Calculated properties

DFT (r2SCAN) predicts that Pd<sub>6</sub>SnB<sub>2</sub> [#12] has a unscreened plasma energy of free electrons of 5.90 eV, a least unscreened plasma energy over polarisations of 5.13 eV, a plasmonic quality −ε1/ε2 at 633 nm of 0.22, a sunlight absorbed by an opaque piece of 38 %, a daylight through a 10 nm film of 32 % and a width of hyperbolic range of 0.00 eV.

DFT (r2SCAN) predicts that Y<sub>6</sub>Pt<sub>2</sub>Se<sub>3</sub>S [#12] has a unscreened plasma energy of free electrons of 2.30 eV, a least unscreened plasma energy over polarisations of 2.05 eV, a lowest plasmon of 1.62 eV, a width of clear window above plasmon of 0.00 eV, a sunlight absorbed by an opaque piece of 60 % and a daylight through a 10 nm film of 59 %.

r2SCAN+rVV10 gives Rb<sub>4</sub>InGe<sub>3</sub>Br<sub>12</sub> [#229] a unscreened plasma energy of free electrons of 1.87 eV, a lowest plasmon of 0.74 eV, an interband onset of 1.44 eV, a width of clear window above plasmon of 0.71 eV, a sunlight absorbed by an opaque piece of 77 % and a daylight through a 10 nm film of 52 %.

DFT (r2SCAN) predicts that Y4ScSe5 [I4/m] has a unscreened plasma energy of free electrons of 5.67 eV, a least unscreened plasma energy over polarisations of 5.58 eV, a lowest plasmon of 2.72 eV, a width of clear window above plasmon of 0.00 eV, a plasmonic quality −ε1/ε2 at 633 nm of 2.0 and a sunlight absorbed by an opaque piece of 31 %.

r2SCAN+rVV10 predicts that Na<sub>2</sub>PdBr<sub>5</sub> [#63] has a unscreened plasma energy of free electrons of 2.22 eV, a least unscreened plasma energy over polarisations of 0.13 eV, a lowest plasmon of 2.28 eV, an interband onset of 1.01 eV, a width of clear window above plasmon of 0.14 eV and a sunlight absorbed by an opaque piece of 67 %.

DFT (r2SCAN) gives Lu<sub>3</sub>Os<sub>4</sub>Si<sub>13</sub> [#223] a unscreened plasma energy of free electrons of 1.98 eV, a lowest plasmon of 19.74 eV, a sunlight absorbed by an opaque piece of 53 %, a daylight through a 10 nm film of 22 % and a mean interband ε2 from 800 to 2500 nm of 21.

DFT (r2SCAN) gives LaPd<sub>2</sub>Zn<sub>2</sub> [#12] a unscreened plasma energy of free electrons of 4.71 eV, a least unscreened plasma energy over polarisations of 3.92 eV, a lowest plasmon of 10.83 eV, a plasmonic quality −ε1/ε2 at 633 nm of 0.57, a sunlight absorbed by an opaque piece of 37 % and a daylight through a 10 nm film of 38 %.

DFT (r2SCAN) gives NiRh<sub>5</sub>Ga<sub>4</sub> [#123] a unscreened plasma energy of free electrons of 3.95 eV, a least unscreened plasma energy over polarisations of 3.52 eV, a lowest plasmon of 19.43 eV, a sunlight absorbed by an opaque piece of 44 %, a daylight through a 10 nm film of 21 % and a width of hyperbolic range of 0.00 eV.